Calculated properties

r2SCAN predicts that ScMoO4 (scandium molybdenum oxide) [C2/m, #12] has a crystallographic density Dx of 4.94 g/cm³, a decomposition energy (negative if stable) of 50 meV per atom and an atomisation energy per atom of 6.31 eV atom⁻¹. r2SCAN gives Ti4BN3 [C2/m] a formation energy of -1.6 eV atom⁻¹.